DFT results

[r²SCAN+rVV10 with independent particles and HSE06's gap] Si₁₀N₁₃ [P6̄, #174]: electronic contribution to the relative permittivity at the independent-particle level = 4.05, V-number = 49.6, variation of the optical absorption onset with polarisation = 0.22 eV, α(589 nm) = 0.00 per μm
[a relaxation time of 10 fs in r²SCAN with spin-orbit coupling] AlLaH₆ [R3̄m, #166], temperature: 600, doping: 21: (S²σ)_max for electron doping (CRTA, τ = 10 fs, T = 600 K) = 71.1 μW/(cm K²), p-type power factor maximised over carrier concentration at 600 K for a 10 fs scattering time = 45.7 μW/(cm K²)
[r²SCAN] Na2MgTiS4 [I-4]: pressure coefficient of the mean refractive index = 19.13 10⁻³ per GPa, maximum stress-optic coefficient = 65.07 per TPa, max. AOFM for longitudinal acoustic waves = 17.79 10⁻¹⁵ s³/kg, maximum n⁷p²/(ρv) for Brillouin scattering = 536.1 10⁻⁹ m² s/kg
[r²SCAN+rVV10] BeNaF₃ [C2/c, #15] (remark: without LO-TO splitting): top zone-centre optical mode = 979 cm⁻¹
[a calculation of effective masses (r²SCAN on HSE06's structure, without spin-orbit coupling)] Na2Ca3AgAs3 [Amm2]: effective hole mass m_h* along the direction of smallest mass = 0.16 m_e, effective hole mass m_h* along the direction of largest mass = 2.12 m_e, splitting between the top two valence bands at the VBM = 0.39 eV, minimum interband spacing to the next-higher band over near-edge electron states = 0.32 eV, smallest separation ΔE_min to the next band for near-edge hole states = 0.30 eV, larger of the average electron and hole effective masses in r2SCAN = 0.39 m_e
[the Bethe-Salpeter equation (on r²SCAN's bands)] alpha-BiB₃O₆ [C2, #5], gap: HSE06: BSE binding energy of the lowest singlet exciton = 1.067 eV, first bright exciton energy above S_1 = 0.000 meV, total oscillator strength density of the lowest-lying bright exciton = 2.05 per nm³, lowest bright exciton oscillator strength for optimally polarised light = 6.1 per nm³, singlet–triplet energy gap ΔE_ST = 607.4 meV
[HSE06+D3] Zr₂Te₃Cl₈ [C2, #5]: calculated energy gap = 1.7 eV
[r²SCAN] Ag2S [Pca21]: net spin moment = 0.0 Bohr magnetons per atom